Computed values

## indium aluminum oxide (InAlO₃) (space group C2/m), lattice fixed to that of InGaO₃
DFT (PBEsol) results
theoretical energy gap: 1.80 eV